Compound, Space group, Case, Functional, Remark, Result
clean GaAs(001)-c(4×4)β surface, -, "reaction PH3(g) → PH2* + H* (dissociative adsorption) at the two atoms of one dimer (bare As and bare As), the block's central dimer, A_cell = 1.28 nm²", r²SCAN+rVV10, this method missed its lab check on barriers, activation energy from the adsorbed state 1.93 eV; saddle-point energy relative to the separated reactants 1.66 eV; effective energy barrier (largest climb from any state to any later state on the path) 1.93 eV
NbAs (niobium arsenide), I4_1md, "free-standing [100] NW (diameter 0.62 nm), 6-atom Nb3As3 repeat unit, axial transport at 300 K", RPBE on rescaled r²SCAN geometries, not checked against measurements, ballistic conductance for a Fermi level shift of -0.2 eV 4.98 G₀; ballistic conductance for a Fermi level shift of -0.1 eV 4.90 G₀; ballistic conductance for a Fermi level shift of +0.1 eV 4.97 G₀; ballistic conductance for a Fermi level shift of +0.2 eV 4.52 G₀
reaction Mo((CH3)3CN)(N(CH3)2)2* → Mo(N(CH3)2)2* + (CH3)3CN* on Mo(111), -, -, harmonic transition-state theory on rev-vdW-DF2, this method missed its lab check on barriers; a lower minimum than the products' lies just after the saddle, "log10 k_b (s⁻¹ per site, unit coverages) at 300 °C 6.4"
"initially bare Cu(111), after adding 9.1 Cl per nm²", -, "one impact of a neutral 25 eV Ar atom, incident along the normal, on a line that passes 0.30 Å from Cu 0.5 Å below the top and 1.30 Å from Cu 2.5 Å below the top, slab at 0 K, depths below the host's highest atom, negative above it", r²SCAN molecular dynamics, "one trajectory, not a mean", projectile kinetic energy E_k at time 1.2 fs 25.06 eV; projectile kinetic energy E_k at time 7.1 fs 25.02 eV; projectile kinetic energy E_k at time 13 fs 24.85 eV; projectile kinetic energy E_k at time 19 fs 24.34 eV; projectile kinetic energy E_k at time 25.1 fs 19.99 eV; projectile kinetic energy E_k at time 30.8 fs 2.46 eV
Os(0001) substrate with a pseudomorphic Pd coating, -, -, RPBE, the same calculation in r2SCAN+rVV10 missed its lab check on wetting, "cohesive energy per atom of the first monolayer on the substrate, including film–substrate bonding, vs. free atoms (positive = bound) 3.66 eV; energy of the substrate-capped first monolayer relative to the uncapped overlayer, per film atom 1.23 eV"
reaction Ni(EtCp)2(g) + 6 Al(CH3)2Cl(g) → NiAl3(s) + 3 Al(CH3)Cl2(g) + 23/7 cyclo[C(CHCH3)CHCHCHCH](g) + 131/14 H2(g), -, -, rev-vdW-DF2, "this method missed its lab check, putting depositions too far uphill", "electronic reaction energy ΔE_r 4.94 eV; Gibbs reaction energy at 200 °C, all gases at 1 bar each -0.50 eV; Gibbs reaction energy at 300 °C, all gases at 1 bar each -1.31 eV; Gibbs reaction energy at 400 °C, all gases at 1 bar each -2.15 eV"
the reaction chain-C6* → CCCC* + C2* on Si-terminated NiSi2(111), -, chain-C6: a chain of bare carbon atoms, rev-vdW-DF2, not checked against measurements; the surface itself rearranges, "reaction energy relative to isolated adsorbed species, without coadsorbate interactions 1.18 eV"
CH2CHCHC on Al/Rh-terminated RhAl(110), -, -, r²SCAN+rVV10//rev-vdW-DF2, the same calculation in rev-vdW-DF2 missed its lab check, ΔE_form (ref. CH4(g) and H2(g)) 5.21 eV
the gas-phase reaction Mo(MeCp)(CO)2(NO) + Si(OH)4 → Mo(OSi(OH)3)(CO)2(NO) + MeCpH, -, "second reactant: a molecular model of a silanol, in a model with no Si-H; surface modeled: silica; MeCpH: 1-methylcyclopentadiene", ωB97M-V//ωB97X-D3(BJ), "not checked against measurements; the saddle lies below the separated products; another of the model's groups binds in the highest saddle, which may lie too low; part of the path wasn't followed, so the barrier may be higher", activation enthalpy ΔH‡ at 298 K for the singlet pathway from isolated reactants 108.3 kJ mol⁻¹
the gas-phase dissociation SeH(NCO) → Se(NCO) + H, -, -, B2GP-PLYP-D3(BJ)//ωB97X-D3(BJ), not checked against measurements, BDE at 0 K 2.90 eV
the aqueous oxidation of the Si-H bond of SiF3-H by H2O2, -, "3 further explicit waters, etchant at 1 mol/L, multistep oxidation", ωB97M-V/SMD//B3LYP-D4, this method missed its lab check, "Gibbs free energy of the reactant complex relative to the separated reactants at 25 °C 29.3 kJ mol⁻¹; free energy ΔG of the reaction intermediate referenced to infinitely separated reactants (adduct, 25 °C) 28.2 kJ mol⁻¹; ΔG(TS2) vs. separated reactants (O–H formation, Si–H and O–O scission, H transfer, 25 °C) 77.4 kJ mol⁻¹; ΔG of the product complex vs. separated reactants (25 °C) -431.3 kJ mol⁻¹"
interstitial H near the amorphous-SiO2-on-amorphous-InGaZnO4 interface (model 2), -, "0.2 Å inside a-InGaZnO4 from interface 1, coordinated by 1 O (q = +1) or by 1 In and 1 Zn (q = -1)", HSE06 hybrid DFT, one site in one model, "total spin magnetisation in charge state -1 0.00 Bohr magnetons; nearest-neighbor distance of the H atom, to In, charge state -1 1.763 Å; IAO charge of the H atom, charge state -1 -0.32 e"